DFT results

monoclinic ZrO2 [P21/c], H on O's site, threefold O site, charge +1 | DFT-PBEsol | distance between H and its nearest O neighbour: 2.44 angstrom | spring constant for stretching between hydrogen and the closest oxygen atom: 1.7 eV/Å² | H–O distance to the 2nd nearest O atom: 2.47 angstrom | k_stretch(H–O) for the 2nd closest O atom to H: 1.6 eV/Å²